DFT results

## amorphous indium gallium zinc oxide with an atomic ratio of In:Ga:Zn = 3:1:1, In atom (bonded to 5 O at 2.10 to 2.27 Å), defect-free, quenched sample 3
r²SCAN with semicore states results
remark: such values missed their lab check, which had only other elements; a learned potential made the glass
quadrupole coupling C_Q of ¹¹⁵In: 210 MHz